Computed values

pristine copper (111) substrate, O atom (in CO; bonded to C) of reacted tricarbonyl(1,3-cyclohexadiene)ruthenium (split into C8H8O2Ru (on Cu) and CO (on Cu)), areal coverage of 1.14 per square nanometer by PBEsol ΔSCF on r²SCAN+rVV10 geometries (remark: not checked against measurements; other products may be lower) → core-level O 1s binding-energy shift (relative to O bonded to C in gaseous Ru(chd)(CO)3, after adding the adsorbate-free surface's work function) -2.79 eV
bare C54-TiSi2(001), tricarbonyl(trimethylenemethane)ruthenium adsorbed on a full inhibitor layer of (dimethylamino)trimethylsilane (bound by SiMe3(NMe2) → SiC3H9* + C2H6N*; 1.3 per nm²), 1.57 nm² cell by transition-state theory on r²SCAN+rVV10 (remark: not checked against measurements; the slab has a lower form; with estimated vibrations) → lg(k_des/s⁻¹), molecular desorption, T = 150 °C 11.8
cleavage of chlorine from surface-bound Al(C2H5)Cl2, with Al(C2H5)Cl and Cl both staying adsorbed, on θ-CuAl2(001) terminated by aluminum by harmonic transition-state theory on optB88-vdW//rev-vdW-DF2 (remark: the same calculation in rev-vdW-DF2 missed its lab check on barriers) → log10 of the forward rate coefficient in s⁻¹ at 200 °C 10.3, log10 of the forward rate coefficient in s⁻¹ at 300 °C 10.7, log10 of the forward rate coefficient in s⁻¹ at 400 °C 11.1, log10(k_rev/s⁻¹) at 300 °C, per site at unit coverages 10.6, log10 of the probability of reaction per surface impingement from the gas at 300 °C 0.0
the reaction cyclo[CH(O)CHCHCHCHCH]* → cyclo[CCHCH(O)CHCHCH]* + H* on Mo(321) by rev-vdW-DF2 → TS C···H distance (bond cleavage) 1.61 Å, transition-state imaginary-mode wavenumber with immobile slab atoms, sign dropped 795 cm⁻¹, net atomic Bader charges summed over the adsorbate in the transition state -2.02 e, ZPE(TS) − ZPE(reactant state) -0.18 eV